Calculated properties

We ran r2SCAN on NiMnTe (F-43m) and found that its reflectance at a wavelength of 450 nm is 51 %, its reflectance at a wavelength of 550 nm is 47 %, its reflectance at a wavelength of 633 nm is 43 % and its reflectance at a wavelength of 650 nm is 43 %. We ran r2SCAN on YbPdH3 (Pm-3m) and found that its 400–700 nm absorption cross section per volume of a sphere in water in the small-particle limit is 32 μm²/μm³ and its 700–1350 nm absorption cross section per volume of a sphere in water in the small-particle limit is 16 μm²/μm³.